DFT results

compound & symmetry & case & theory & remark & result \\
\hline
RuAu$_7$ & I4/mmm & - & GGA-PBEsol & - & B$_0$ 180 GPa \\
CaAuAs & P$\bar{6}$m2 & - & MACE-MPA-0 (machine-learned potential) & - & volume 23.0 A^3/atom \\
Mo2Ag2CuAl3 & P4mm & - & r²SCAN & - & C$_{33}$ 217.2 GPa; C$_{44}$ 67.22 GPa; isotropic Poisson ratio (VRH) 0.321 \\
Ni5Cu3 & Cmmm & - & GGA-PBEsol & - & volume 10.7 A^3/atom \\
Hf$_4$GaGeC$_2$ & P$\bar{6}$m2 & - & WC & - & density of states within about 0.2 eV of the Fermi energy 0.333 states/eV per atom \\
UAs & Pm-3m & - & r2SCAN-L & - & net spin moment 1.49 μ_B/atom \\
TiVMo2O6 & R3 & +2% uniaxial strain along [0001] & GGA-PBEsol & doubtful & spin polarization ratio near the Fermi energy -35.86 %; E$_{strain}$ 3.179 meV per atom; uniaxial stress (+ tensile, − compressive) 5.070 GPa \\
NiPd$_3$InBi & P3m1 & - & OFR2 & - & theoretical electronic band gap 0.00 eV \\
RuCo$_6$Ag$_3$ & P3m1 & +1.2% uniaxial strain parallel to [1$\bar{1}$00] & PBEsol+DMFT & - & largest persistent d-electron local moment in the paramagnet 1.034 Bohr magnetons; largest instantaneous d-shell moment m$_{inst}$ 1.698 Bohr magnetons; QP mass enhancement 2.449 \\
Mo$_2$ZrVSe$_8$ & Pmm2 & - & PBEsol+DMFT & - & largest persistent d-electron local moment in the paramagnet 0.441 Bohr magnetons; largest instantaneous d-shell moment m$_{inst}$ 1.866 Bohr magnetons; QP mass enhancement 1.248 \\
In$_3$Ga$_3$Sb$_2$As$_4$ & P3m1 & - & BLYP & - & volume 31.2 A^3/atom \\
ScIr$_2$In & Fm$\bar{3}$m & - & r2SCAN+SOC & - & theoretical electronic band gap 0.00 eV \\
Pt$_2$Cu$_3$Al$_5$ & P4/mmm & - & MACE-MPA-0 (machine-learned potential) & - & volume 13.8 A^3/atom \\
In$_4$AlP$_4$Sb & Imm2 & external pressure of 1 GPa & r²SCAN & doubtful & hole eff. mass (directional harmonic avg.) 0.198 m0 \\
CdI2-type MgI2 & P-3m1 & - & GW (G₀W₀@LDA) & - & theoretical electronic band gap 5.16 eV \\
CaC$_4$O$_4$ & I4$_1$/amd & +1.6% uniaxial strain parallel to [100] & GGA-PBEsol & - & volume 13.7 A^3/atom \\
TaTi3C4 & Pm-3m & on the lattice of Hf3TaC4 & r²SCAN & - & density of states within about 0.2 eV of the Fermi energy 0.226 states/eV per atom; Voigt–Reuss–Hill shear modulus 135.0 GPa; Hill-averaged Young's modulus 312.0 GPa; C$_{11}$ 276.2 GPa; C$_{12}$ 88.20 GPa; C$_{44}$ 172.1 GPa \\
WTi$_2$S$_6$ & P$\bar{3}$1m & - & LDA & doubtful: it includes the strain energy of another functional's geometry & formation energy from the elements -1.08 eV atom⁻¹ \\
UPb$_3$ & P4/mmm & - & TM & - & net spin moment 0.00 μ_B/atom \\
Cd$_3$ZnS$_2$Te$_2$ & R3m & - & GGA-PBEsol & - & volume 27.7 A^3/atom \\
C$_{10}$H$_4$Br$_4$N$_2$ & Cc & external pressure of 4 GPa & LDA & - & conduction-band effective mass 2.25 m0 \\
Na$_2$In$_2$S$_3$Te & C2 & keeping the Ag$_2$In$_2$S$_3$Te lattice & GGA-PBEsol & - & conduction-band effective mass 0.23 m0 \\
Ti3Pt4Bi4 & I-42m & - & GLLB-SC & - & theoretical electronic band gap 0.57 eV \\
C$_{18}$H$_8$N$_4$Te$_2$ & C2/m & external pressure of 1 GPa & r2SCAN+D3(BJ) & - & density of states within about 0.4 eV of the Fermi energy 0.123 states/eV per atom \\